Simulation summary

At the HSE06 level, a defect pair of a Sb substitutional and a Si interstitial (Sb(Si)–Siᵢ) in silicon (charge 0, spin 1/2, about Cs symmetry, nucleus: Si with 4 Si at 2.33 to 2.40 Å, 3.21 Å from the atom with the most spin, mean of 2 alike) (remark: the isotropic part lacks core polarization) shows a ²⁹Si Fermi contact term of -23.5 MHz and a ²⁹Si anisotropic hyperfine parameter b (with A∥ = a + 2b) of -1.12 MHz.